Computed values

r2SCAN meta-GGA run on hexagonal intermetallic SrRh2 (P63/mmc) finished: volume = 18.9 Å³ per atom
DFT (PBEsol) run on tetragonal intermetallic Hf2FeCu (P4/mmm), (110) surface, film 6.6 angstroms in thickness finished: surface energy = 1.92 J/m²
DFT (PBEsol) run on orthorhombic chromium boride (Cr3B4) (Immm) finished: density of states within about 0.4 eV of the Fermi level = 0.666 states/eV per atom
r²SCAN+rVV10 run on orthorhombic MnSbS2Cl (Pnma), (010) surface, film 3.8 angstroms in thickness (remark: not the ground state) finished: largest spin moment on one atom = 4.388 μB
HSE06 hybrid DFT run on full-Heusler HfCo2Ga, neutral Ga monovacancy (VGa), 32-atom cell, μi = μi(pure element) (remark: doubtful: it includes the strain energy of another functional's geometry) finished: formation energy = 4.43 eV
r²SCAN+SOC run on tetragonal intermetallic PdAg2 (I4/mmm) finished: density of states within about 0.2 eV of the Fermi level = 0.341 states/eV per atom, mean Fermi velocity = 9.202 10⁵ m/s
mBJ run on wurtzite ZnO (P63mc), Nb substituting for Zn, 1 in 18 (remark: doubtful: the moment doesn't fit the electron count, so bands are partly filled on this k-mesh) finished: net spin moment of the cell = 2.02 μB, largest spin moment on one atom = 1.795 μB
r2SCAN meta-GGA run on hexagonal lutetium copper oxide (LuCuO2) (P63/mmc), Hf dopant on a Lu site (HfLu), sublattice concentration 1/8 (remark: doubtful) finished: substitution energy = 2.14 eV